Si substituting for P in free-standing puckered monolayer black phosphorus by r²SCAN+rVV10 (remark: not checked against measurements) => formation energy when neutral (from diamond-structure Si and black P) 0.88 eV, formation energy when neutral (with P from the monolayer itself and the rest from the elements) 0.97 eV
an adatom of Hf on free-standing monolayer 2H-MoSe2 by rev-vdW-DF2 (remark: the same atoms are lower as another defect; not checked against measurements) => charge-neutral formation energy, hcp Hf reference 4.18 eV
Si on an outer site of N in free-standing monolayer MoSi2N4 by r²SCAN+rVV10 (remark: depends on the cell's size; not checked against measurements) => formation energy when neutral (from diamond-structure Si and N2 gas) 5.64 eV
Cl_S point defect in suspended monolayer 2H-WS2 by r²SCAN+rVV10 (remark: a lower bound, as the guest's own compounds aren't counted; not checked against measurements) => E_form of the neutral defect, W-rich, Cl reference: Cl2 gas 0.22 eV, E_form of the neutral defect, S-rich, Cl reference: Cl2 gas 1.49 eV
OH_S in free-standing monolayer 1T-SnS2 by rev-vdW-DF2 (remark: depends on the cell's size; a lower bound, as the guest's own compounds aren't counted; not checked against measurements) => zero-charge formation energy under tin-rich conditions, with oxygen from O2 gas and hydrogen from H2 gas -2.36 eV, zero-charge formation energy under sulfur-rich conditions, with oxygen from O2 gas and hydrogen from H2 gas -1.81 eV
free-standing hexagonal BN monolayer with one N atom replaced by Ti by HSE06 hybrid DFT (remark: the same atoms are lower as another defect; depends on the cell's size; a lower bound, as the guest's own compounds aren't counted; not checked against measurements) => defect formation energy in the neutral charge state, B-rich limit, hcp Ti reference 6.95 eV, defect formation energy in the neutral charge state, N-rich limit, hcp Ti reference 9.62 eV
P substituting for Te in free-standing monolayer GaTe by r²SCAN+rVV10 (remark: not checked against measurements) => formation energy when neutral (from black P and solid Te) 1.13 eV
OH on Se's site in free-standing monolayer PdSe2 (pentagonal) by rev-vdW-DF2 (remark: not checked against measurements) => formation energy when neutral (from O2 gas, H2 gas and solid Se) -0.50 eV
Zr_Mo point defect in suspended monolayer 2H-MoTe2 by rev-vdW-DF2 (remark: a lower bound, as the guest's own compounds aren't counted; not checked against measurements) => defect formation energy in the neutral charge state, Mo-rich limit, hcp Zr reference -0.83 eV, defect formation energy in the neutral charge state, Te-rich limit, hcp Zr reference -1.36 eV
freestanding 1T-ZrS2 monolayer with one Ti adatom by rev-vdW-DF2 (remark: not checked against measurements) => charge-neutral formation energy, hcp Ti reference 0.12 eV
Si_S point defect in suspended monolayer 2H-MoS2 by rev-vdW-DF2 (remark: not checked against measurements) => formation energy when neutral (from diamond-structure Si and α-S) 3.55 eV
tellurium atom replacing sulfur in a free-standing 1T-PtS2 monolayer by rev-vdW-DF2 (remark: a lower bound, as the guest's own compounds aren't counted; not checked against measurements) => ΔHf(q = 0), Pt-rich, Te referenced to its elemental solid -0.16 eV, ΔHf(q = 0), S-rich, Te referenced to its elemental solid 0.33 eV